Computed values

At the DFT-LDA level, TiO2 in the anatase structure with 1 interstitial Ga accompanying 3 Ga-for-Ti substitution per 16 formula units (most stable configuration found, cell and ions fully relaxed, P1 symmetry, ideal anatase axes (a ≤ b), single-domain response at fixed strain, T = 0 K) (remark: the same calculation in r2SCAN+rVV10 missed its lab check) shows a permittivity between fields of ±1 MV/cm (along b) of 59.2, a polarization induced by 1 MV/cm (along b, in the stiffer sense) of 5.15 μC/cm², an energy density stored at 1 MV/cm (along b, in the stiffer sense) of 2.59 J/cm³, a polarization induced by 1 MV/cm (along b, in the softer sense) of 5.16 μC/cm² and an energy density stored at 1 MV/cm (along b, in the softer sense) of 2.63 J/cm³.
At the LC-ωPBE-D3(BJ)/SMD//B3LYP-D4 level, the aqueous reaction H3PO4 + [Si(OH)3(OB(OH)3)]⁻ → Si(OH)3(OP(O)(OH)2) + [B(OH)4]⁻ (purely implicit solvation in pure water, undissociated molecules at 1 M) (remark: checked against only a few measurements) shows a Gibbs energy of reaction at 25 °C of 16.2 kJ/mol.